Mn substituting for Si at the coincidence interface of tetragonal MoSi2(110) with β-Si3N4(0001), most stable site, one solute atom per 0.53 nm², matched at 3:1 surface cells, rotated by 29.9°, Si3N4 strained by 3.1% and 2.8%
functional: DFT-r2SCAN
remark: an idealized interface, with no sites tried inside the Si3N4
r_min(Mn–N) measured from the solute: 2.01 Å
r_min(Mn–Si) measured from the solute: 2.56 Å
r_min(Mn–Mo) measured from the solute: 2.60 Å
Bader charge on the Mn solute atom: 0.62 e
atomic magnetic moment of the Mn solute, Hirshfeld partitioning: 2.77 μ_B
V_Voronoi of the Mn solute: 13.3 Å3